Calculations on Mg$_5$Au [P$\bar{6}$2m, No. 189] with PET-OMat-S (machine-learned potential) yield an atomic volume of 20.2 Å3/atom.
Calculations on RuTaO$_4$ [Cmmm, No. 65] with PBEsol yield a mean density of states in a window of roughly ±0.2 eV centred on E$_F$ of 0.666 states/eV per atom, a spin polarisation near the Fermi level of -14.43 % and a maximum local spin moment of 0.140 μB.
Calculations on HfZrAl4 [F-43m] with PET-MAD-S 1.6 (machine-learned potential) yield an incompressibility of 116 GPa.
With r2SCAN, we obtain for γ′-AlPt$_3$ ([111] axis strained uniaxially by -2.25%) a cell parameter a of 3.879 Å, a D$_{calc}$ of 17.43 g/cm^3, an average nearest-neighbor distance ⟨d$_{NN}$⟩ of 2.716 Å, a d$_{min}$(Pt–first shell) of 2.716 Å, a d$_{max}$ from Pt to its first coordination shell of 2.770 Å and a mean lateral strain ε$_{lat}$ of 0.711 %. Measurements on unstrained AlPt3 (L1_2, Pm-3m) find a = 3.877 Å. Measurements on unstrained AlPt3 (phase not stated) find a density of 17.453 g/cm³ (X-ray).
Calculations on SiPtO4 [I41md] with PBEsol (remark: doubtful: the cell is unstable against strain in DFT) yield an elastic tensor component C$_{11}$ of 524.0 GPa, an elastic tensor component C$_{12}$ of 56.20 GPa, an elastic tensor component C$_{13}$ of 164.6 GPa, an elastic tensor component C$_{33}$ of 683.3 GPa and an elastic tensor component C$_{44}$ of 140.8 GPa.
Calculations on TlLiGeF$_6$ [P312, No. 149] with HSE06 yield an atomic volume of 16.0 Å3/atom.
Calculations on TiZnIn2 [P4/mmm] (on the lattice of ScZnIn2) with WC (remark: doubtful) yield an average electron speed at the Fermi level of 5.025 10⁵ m/s.
With HSE06, we obtain for HgZn2Te3 [P3m1] an atomic volume of 31.1 Å3/atom.
With PET-OMat-S (machine-learned potential), we obtain for GaMoNbTi [P4mm, No. 99] a Hill shear modulus of 63.26 GPa, a Hill-averaged Young's modulus of 166.9 GPa, an elastic tensor component C$_{11}$ of 249.3 GPa, an elastic tensor component C$_{12}$ of 111.2 GPa, an elastic tensor component C$_{13}$ of 116.7 GPa and an elastic tensor component C$_{33}$ of 203.5 GPa.
Calculations on anti-NiAs-type niobium nitride ([0001] axis strained uniaxially by +1.6%) with HSE06 yield a mean density of states in a window of roughly ±0.2 eV centred on E$_F$ of 0.124 states/eV per atom, an E(ε) − E(0) of 5.193 meV atom⁻¹ and a σ$_{uniaxial}$ (tensile > 0) of 10.16 GPa.
With LDA (VWN), we obtain for KBeSb [P-6m2] a hole conductivity effective mass (directional harmonic mean) of 0.309 m0.
With r2SCAN, we obtain for zinc silicon nitride [I$\bar{4}$2d, No. 122] (+3% biaxial strain in (110), no Poisson relaxation) a lowest zone-center optical phonon frequency (negative if imaginary) of 168.5 cm-1.
Calculations on GaIr$_2$Sc [Fm$\bar{3}$m, No. 225] ((110) in-plane biaxial strain of +2%) with SCAN+rVV10 yield an atomic volume of 14.9 Å3/atom.
With PBEsol, we obtain for Sn$_3$Fe$_6$TiHf$_2$ [Immm, No. 71] a ΔE$_f$ of -0.32 eV per atom.
With PET-OMAD-S (machine-learned potential), we obtain for AlScLi$_2$O$_4$ [I$\bar{4}$2m, No. 121] an atomic volume of 11.0 Å3/atom.
With r2SCAN, we obtain for calcium orthostannate [Imma, No. 74] (remark: without LO-TO splitting) an ω$_{max}$(Γ) of 610 cm-1.
Calculations on AlSbF$_6$ [C2/m, No. 12] with r2SCAN yield a lowest zone-center optical phonon frequency (negative if imaginary) of -49.19 cm-1, an ε$_∞$ (isotropic average) of 2.377 and a static refractive index n(0) averaged over directions of 1.542.
Calculations on InZnLa$_2$ [Pmm2, No. 25] with PBEsol (remark: without LO-TO splitting) yield an ω$_{max}$(Γ) of 148 cm-1.
Calculations on BiAlBa$_2$O$_6$ [Fm$\bar{3}$m, No. 225] with r2SCAN yield a lowest zone-center optical phonon frequency (negative if imaginary) of 113.6 cm-1.
Calculations on Zr4Al [I4/m] with HISS yield an incompressibility of 98 GPa.
Calculations on WTaSi$_2$C$_4$ [P3m1, No. 156] with HSE06 (remark: doubtful: it includes the strain energy of another functional's geometry) yield a ΔE$_f$ of 0.14 eV per atom.
With optPBE-vdW, we obtain for GaCo$_3$Sc$_2$ [R$\bar{3}$m, No. 166] a mean density of states in a window of roughly ±0.2 eV centred on E$_F$ of 1.206 states/eV per atom.
Calculations on MgCd2HgTe4 [P-42m] (at 1 GPa) with HISS yield a calculated smallest direct gap of 1.862 eV.
Calculations on La$_2$SeSF$_2$ [Imm2, No. 44] with PBEsol yield an atomic volume of 20.0 Å3/atom.